PBEsol gives the Rh2YbGe2(112) surface (P4/nmm) a surface energy of 1.3 J/m².